r2SCAN+rVV10 gives polar orthorhombic (Pca21) Hf0.5Zr0.5O2 with Be on 3.12% of the cation sites and compensating vacancies on 1.56% of the O sites ((001) film at -2% biaxial strain, one quasi-random Zr16Hf15BeO63 cell, uniform polarization reversal with oxygen crossing the cation planes, through Pbcm) (remark: this method missed its lab check; real films switch at far lower fields) a forward intrinsic coercive field (maximum-slope estimate from the switching path) of 15.6 MV/cm and an intrinsic switching field from the maximum slope of the energy path, backward of 17.3 MV/cm.